Task: estimate the ωB97M-V//ωB97X-D3(BJ) result for gaseous TaCl5(thf) (name: pentachloro(tetrahydrofuran)tantalum).
Answer: Ta 5d share of the extra electron's orbital in the relaxed anion 69 %, Cl 3p share of the extra electron's orbital in the relaxed anion 24 %, share of the extra electron's orbital in the relaxed anion that lies outside the free atoms' occupied shells 7 % and root-mean-square radius of the extra electron's orbital in the relaxed anion 1.7 Å

Q: What does ωB97M-V//ωB97X-D3(BJ) give for gaseous TaHF3 (name: trifluorohydridotantalum)?
A: The Ta 5d share of the extra electron's orbital in the relaxed anion is 66 %, the Ta 6s share of the extra electron's orbital in the relaxed anion is 30 % and the root-mean-square radius of the extra electron's orbital in the relaxed anion is 1.6 Å.

Task: estimate the ωB97M-V//ωB97X-D3(BJ) result for gaseous Ta(OEt)5 (name: pentaethoxotantalum) (remark: the ion is at best metastable).
Answer: Ta 5d share of the extra electron's orbital in the relaxed anion 78 %, O 2p share of the extra electron's orbital in the relaxed anion 10 %, share of the extra electron's orbital in the relaxed anion that lies outside the free atoms' occupied shells 6 % and root-mean-square radius of the extra electron's orbital in the relaxed anion 1.5 Å

Q: What does ωB97M-V//ωB97X-D3(BJ) give for gaseous Ta(OMe)2 (name: dimethoxotantalum) (remark: a ground state's spin is unsure)?
A: The Ta 5d share of the extra electron's orbital in the relaxed anion is 97 % and the root-mean-square radius of the extra electron's orbital in the relaxed anion is 1.4 Å.